Simulation summary

r2SCAN on HSE06 geometries gives a defect pair of N at the O position and N at the O position (N_O–N_O) in rutile GeO2 (P42/mnm) (defect charge -1, electron spin 1/2, point symmetry ~C1) a net spin on all the Ge atoms of -0.02 electrons, a net spin on all the N atoms of 0.91 electrons and a net spin on all the O atoms of 0.11 electrons.